LiVF<sub>3</sub> (R3c), substitutional titanium on the vanadium site (Ti<sub>V</sub>), x_Ti = 25% by r2SCAN -> net spin moment of the cell 11 μB, largest spin moment on one atom 2.722 μB
BiSb<sub>3</sub>Se<sub>2</sub>Te<sub>4</sub>, substitutional lead on the antimony site (Pb<sub>Sb</sub>) (site 1 of 3) in a sheet, 1 out of 6 by PBE (remark: doubtful: the moment doesn't fit the electron count, so bands are partly filled on this k-mesh) -> net spin moment of the cell 0.778 μB, largest spin moment on one atom 0.065 μB
α-CdSO4 (Pmn21), Cu substituting for Cd, 1 in 4 by AM05+U -> net spin moment of the cell 1 μB, largest spin moment on one atom 0.776 μB
LaBiO<sub>3</sub> (R3c), substitutional lead on the bismuth site (Pb<sub>Bi</sub>), 1 out of 6 by PBE -> net spin moment of the cell 1 μB, largest spin moment on one atom 0.214 μB